v2-sregTM gives Ba2Ag2AsP [No. 187] (remark: doubtful: the gap is so narrow that the bands may be inverted) an electron band mass of 0.53 mₑ.
r2SCAN meta-GGA predicts that LiCu2PSe4 [I-42m] (remark: doubtful) has an electron band mass of 0.87 mₑ.
DFT (PBEsol) predicts that BeZn5SSe5 [No. 6] has an electron band mass of 0.13 mₑ.
MS0 predicts that MgBi2HfO6 [No. 146] has an electron band mass of 0.63 mₑ.
r²SCAN+D3(BJ) predicts that Cd4Al2PNO4 [No. 8] has an electron band mass of 0.18 mₑ.
DFT (PBEsol) predicts that Y2SSe2 [No. 71] has an electron band mass of 0.39 mₑ.
DFT (PBEsol) predicts that RbScHgBr6 [No. 149] has an electron band mass of 0.63 mₑ.
DFT-LDA gives SrCaAuSb [No. 216] an electron band mass of 0.12 mₑ.
WC predicts that K2GeCl6 [No. 87] has an electron band mass of 0.54 mₑ.
DFT (PBEsol) gives ScLiSe2 [No. 164] an electron band mass of 0.55 mₑ.
DFT (PBEsol) predicts that Na2Mg2Si2O7 [P-31m] has an electron band mass of 0.42 mₑ.
BEEF-vdW gives Sr2BN2Cl [No. 166] an electron band mass of 0.43 mₑ.
DFT-LDA gives Hg2SiTe4 [No. 121] an electron band mass of 0.11 mₑ.
r²SCAN+rVV10 gives PtO2F2 [P-1] an electron band mass of 2.01 mₑ.
HSEsol gives Ag2In2SeTe3 [No. 5] an electron band mass of 0.08 mₑ.
DFT (PBEsol) predicts that Bi2In2S3O3 [No. 1] has an electron band mass of 0.45 mₑ.